Calculated properties

Task: estimate the DFT (PBEsol) result for cubic perovskite barium zirconate.
Answer: computed maximum gap around the Fermi energy 3.174 eV and computed highest occupied to lowest unoccupied eigenvalue gap 3.174 eV
When BaZrO3 (Pm-3m) is measured, the band gap is 5.33 eV (cubic perovskite).

Task: estimate the OFR2 result for a neutral missing Al atom (v$_{Al}$) (site 1 of 2) in Al$_3$ScN$_4$ in Amm2 (64-atom simulation cell).
Answer: computed maximum gap around the Fermi energy 1.759 eV and computed highest occupied to lowest unoccupied eigenvalue gap 0.785 eV